First-principles data

CaAgSb (calcium silver antimonide) in Pnma, (010)-oriented surface, 6.8 Å thick film / DFT-LDA / ionisation energy 4.46 eV
Pb$_{3}$SeTe$_{2}$ in Pmmn, (010)-oriented surface, 9.5 Å thick film / SG4 / ionisation energy 4.48 eV
ordered Cd$_{0.2}$Hg$_{0.4}$Zn$_{0.4}$S in R3m, (11-20)-oriented surface, 8.0 Å thick film / r2SCAN meta-GGA / ionisation energy 6.12 eV
SrAg$_{2}$Te$_{2}$ (strontium silver telluride) in C2/c, (010)-oriented surface, 8.8 Å thick film / DFT (PBEsol) / ionisation energy 3.89 eV
BaCrO4 in Pnma, (100) surface, 9.0 Å film / DFT (PBEsol) / ionisation energy 5.65 eV
MgLiBN$_{2}$ in I-4m2, (100)-oriented surface, 3.8 Å thick film / HSEsol / ionisation energy 5.49 eV
ordered Ba$_{0.5}$Ca$_{0.5}$As in P-6m2, (11-20)-oriented surface, 14.2 Å thick film / HSE06 hybrid DFT / ionisation energy 2.91 eV
MnTlSbI$_{6}$ in P312, (11-20)-oriented surface, 11.3 Å thick film / HISS / ionisation energy 6.87 eV
SrRh$_{2}$O$_{6}$ (strontium rhodium oxide) in P-31m, (11-20)-oriented surface, 5.2 Å thick film / HSE06 hybrid DFT (remark: doubtful: this k-mesh is coarse for a metal) / ionisation energy 6.69 eV
In2Te3 in R-3c, (10-11) surface, 12.2 Å film / r2SCAN meta-GGA / ionisation energy 5.30 eV
Hg3SSe2 in Cc, (010) surface, 19.3 Å film / BEEF-vdW / ionisation energy 5.60 eV
h-BN, 2D slab, 5-layer-thick film / rev-vdW-DF2 / ionisation energy 6.03 eV
VY$_{2}$AsO$_{8}$ in I-4m2, (100)-oriented surface, 3.5 Å thick film / r2SCAN meta-GGA / ionisation energy 7.43 eV
Bi$_{2}$AgS$_{3}$Cl in P2$_{1}$/m, (010)-oriented surface, 7.9 Å thick film / HSE06@PBE / ionisation energy 5.92 eV
Cs$_{2}$Po$_{5}$ in C2/m, (001)-oriented surface, 5.3 Å thick film / HSEsol / ionisation energy 3.64 eV
Rb2CaBr4 in C2/m, (001) surface, 8.1 Å film / HLE17 / ionisation energy 6.91 eV
Cs4CrTe4 in I-42m, (110) surface, 15.9 Å film / BEEF-vdW / ionisation energy 3.69 eV
SnHgTl₂Te₄(100) in I-42m, 4.2 Å thin film / HISS+SOC / ionisation energy 5.51 eV
ordered Cd$_{0.75}$Zn$_{0.25}$Se$_{0.75}$Te$_{0.25}$ in Cm, (010)-oriented surface, 10.7 Å thick film / HISS / ionisation energy 6.42 eV
GaAl$_{2}$N$_{3}$ (gallium aluminum nitride), thin (010)-oriented layer, slab thickness ca. 14 Å, Miller indices {110} in the underlying cubic lattice, In substitution at the outermost Al positions / r2SCAN meta-GGA / ionisation energy 5.41 eV
ordered PtSe$_{1.5}$Te$_{0.5}$ in C2/m, 2D slab, 3-layer-thick film / HSE06 hybrid DFT (remark: doubtful: this k-mesh is coarse for a metal) / ionisation energy 4.86 eV
CsCu$_{5}$Se$_{3}$ (cesium copper selenide) in Pmma, (100)-oriented surface, 5.0 Å thick film / HSE06 hybrid DFT / ionisation energy 4.52 eV
SnPtO$_{4}$ (tin platinum oxide), neutral oxygen vacancy (VO) (next to 1 Pt and 2 Sn) in a sheet, calculated in a cell of 36 atoms / r2SCAN+D3(BJ)-ATM (remark: doubtful) / ionisation energy 7.33 eV
β-SrCN$_{2}$, (11-20)-oriented surface, 5.9 Å thick film / DFT (PBEsol) / ionisation energy 3.66 eV
NaMg$_{2}$InSe$_{4}$ (sodium magnesium indium selenide) in I-42m, (100)-oriented surface, 15.6 Å thick film / HISS / ionisation energy 6.45 eV
CuInS$_{2}$ (copper indium sulfide) in R3m, (11-20)-oriented surface, 9.7 Å thick film / HSE06 hybrid DFT / ionisation energy 5.26 eV; vs experiment: CuInS2 (I-42d): ionisation energy = 5.05 eV
Sc$_{2}$Se$_{3}$ (scandium selenide) in R-3m, 2D slab, 2-layer-thick film / r2SCAN+D3(BJ) / ionisation energy 6.65 eV
Rb$_{2}$TlBr$_{3}$ (rubidium thallium bromide) in Immm, (010)-oriented surface, 10.1 Å thick film / TM / ionisation energy 5.55 eV
ordered Ge$_{0.25}$Si$_{0.75}$ in Pmmn, (100)-oriented surface, H-terminated 9.7 Å slab / HISS / ionisation energy 5.22 eV
Ga$_{2}$InBAs$_{4}$ in Cm, (010)-oriented surface, 3.9 Å thick film / DFT-LDA / ionisation energy 5.44 eV
Sc$_{2}$CS in P6$_{3}$/mmc, (11-20)-oriented surface, 6.8 Å thick film / r2SCAN+rVV10 / ionisation energy 4.23 eV
ordered Hf$_{0.8}$Zr$_{0.2}$S$_{2}$ in C2/m, 2D slab, 1L / DFT-LDA / ionisation energy 6.56 eV